Na2CaUCl8 [P2/m] | r2SCAN+U | electrons per atom (filled shells, U 6d): 2.1 | electrons per atom (filled shells, U 5f): 2.7 | band centre from the valence band top (filled shells, U 5f): -0.77 eV | electrons per atom (filled shells, Cl 3p): 5.5 | band centre from the valence band top (filled shells, Cl 3p): -2.06 eV
Fe2MnSi [P4/mmm] | r2SCAN | plasma frequency: 2.90 eV | rms Fermi velocity: 3.64 ×10⁵ m/s | resistivity times mean free path: 22.3 ×10⁻¹⁶ Ω m² | lowest plasma frequency: 2.80 eV | highest plasma frequency: 2.96 eV | resistivity times mean free path along best axis: 21.8 ×10⁻¹⁶ Ω m²